Calculated properties

Q: What does PBEsol ΔSCF on r²SCAN+rVV10 geometries give for a surface Ru atom (bonded to 9 Ru, and to Cl of the adsorbate; level with the adsorbate-free surface's top heavy atom; one of 6 alike) beside reacted Cl2 (split into 2 × Cl (on Ru)) on bare Ru(0001) surface (surface coverage 0.99 nm⁻²) (remark: other products may be lower)?
A: The Ru 3d5/2 binding energy (referenced to the Fermi level, calibrated to one measured line) is 279.73 eV and the XPS chemical shift of Ru 3d5/2 from the substrate component is -0.27 eV.

Task: estimate the PBEsol ΔSCF on r²SCAN+rVV10 geometries result for a surface Ru atom (bonded to 6 Al and 4 Ru, and to O and Ru of the adsorbate; 0.1 Å below the adsorbate-free surface's top heavy atom; one of 2 alike) beside reacted RuO4 (split into O2Ru (on Al and Ru) and 2 × O (on Al and Ru)) on bare, unpassivated (110) RuAl (surface coverage 1.00 nm⁻²) (remark: its lab check passed, but had no case like this; its calibration, in a metal, may not carry over; other products may be lower).
Answer: Ru 3d5/2 binding energy (referenced to the Fermi level, calibrated to one measured line) 279.01 eV